First-principles data

Within HSE06 on r2SCAN geometries, an H atom (neighbours Ga at 1.56 Å (which has 3 O); nearest O at 2.76 and 2.79 Å) at an O vacancy holding one H (charge 0; as H on metal; the missing O was bonded to 1 In, 1 Ga and 2 Zn; nearest metals Ga at 1.9 Å, Zn at 2.4 Å, Zn at 2.5 Å, In at 2.9 Å and Ga at 3.4 Å) in amorphous InGaZnO4 generated with a cooling rate of 270 K/ps (remark: a learned potential made the glass; this form is never the stable one in HSE06) is found to have a l = 0 component of the spin population in the atom's PAW augmentation sphere of 0.001 electrons.